DFT results

formula & space group & system & functional & calculated band gap [eV] & experimental value \\
\hline
V4SiSe8 & F-43m & (001) surface, 14.9 Å film & PBEsol & 0.0 & - \\
Co$_{2}$Ga$_{2}$Ge & No. 164 & (10$\bar{1}$0) surface plane, d$_{slab}$ = 10.2 Å & HISS+SOC & 0.0 & - \\
A15 Mo$_{3}$Sn & No. 223 & - & r2SCAN & 0.0 & - \\
VRuAg$_{2}$ & No. 129 & (100) surface plane, d$_{slab}$ = 8.8 Å & r2SCAN & 0.0 & - \\
CaZnGe & No. 189 & (10$\bar{1}$0) surface plane, d$_{slab}$ = 11.9 Å & HISS & 0.0 & - \\
RhPtNiGa & F-43m & - & HSE06 & 0.0 & - \\
V$_{2}$Ir$_{3}$Al & No. 123 & (110) surface plane, d$_{slab}$ = 3.9 Å & HSEsol+SOC & 0.0 & - \\
LuGaC & No. 11 & - & HSE06 & 0.0 & - \\
Ga$_{5}$As$_{3}$Se$_{3}$ & No. 25 & - & HISS & 1.9 & Ga2.5As1.5Se1.5 (alloy, sphalerite, F-43m): band gap = 1.6 eV (conductivity and Hall vs temperature) \\
ordered AgBr$_{0.5}$I$_{0.5}$ & No. 186 & freestanding sheet, layer count 3 & LDA & 0.8 & - \\
TiAgZnIn & P4mm & (110) surface, 8.4 Å film & HSEsol & 0.0 & - \\
scandium pyrogermanate (Sc$_{2}$Ge$_{2}$O$_{7}$) & No. 227 & - & r2SCAN0 & 6.7 & - \\